DFT results

We ran DFT-r2SCAN on ScHfNi2Sn2 (space group P3m1) and found that its interband ε2 at 0.5 eV is 37, its interband ε2 at 0.75 eV is 12, its interband ε2 at 1 eV is 14, its interband ε2 at 1.25 eV is 9.1, its interband ε2 at 1.5 eV is 11 and its interband ε2 at 2 eV is 23.
When Mg2ZrRh3 (space group P4/mmm) is calculated with DFT-r2SCAN, the interband ε2 at 3 eV is 11 and the interband ε2 at 5 eV is 11.